Simulation summary

formula  space group  functional  result
La2MnN3  #1  DFT-r2SCAN  nearest neighbours (Mn–N) 1.80 Å; nearest neighbours (La–N) 2.41 Å
SrYbF5  #15  DFT-r2SCAN  formation energy -4.20 eV per atom
BaSc4In5  #123  DFT-r2SCAN  formation energy -0.50 eV per atom
Sc2TiNbGe2  #115  DFT-r2SCAN  formation energy -0.77 eV per atom